gaseous RhI2; PBE0-D3(BJ) (remark: a ground state's spin is unsure); energy of the doublet relative to the quartet 13.6 kJ/mol
gaseous RhHF5; r²SCAN-D4//ωB97X-D3(BJ) (remark: the doublet is spin-contaminated, so the true gap may be twice this; a species has a lower, rearranged form); energy of the doublet relative to the quartet 146.2 kJ/mol
gaseous TiEt; r²SCAN-D4//PBE0-D3(BJ) (remark: a ground state's spin is unsure); energy of the doublet relative to the quartet 44.7 kJ/mol
gaseous Co(OSi(NH2)3)Cp; ωB97M-V//ωB97X-D3(BJ) (remark: a ground state's spin is unsure); energy of the doublet relative to the quartet 15.6 kJ/mol
gaseous ReBr4; ωB97M(2)//PBE0-D3(BJ) (remark: a ground state's spin is unsure); energy of the doublet relative to the quartet 9.4 kJ/mol
gaseous Co(NH2NH)(tmeda)Cl, tmeda: tetramethylethylenediamine; PW6B95-D3(BJ)//ωB97X-D3(BJ); energy of the doublet relative to the quartet 28.7 kJ/mol
gaseous Co(acac)2, acac: acetylacetonate; r²SCAN-D4//PBE0-D3(BJ); energy of the doublet relative to the quartet 17.2 kJ/mol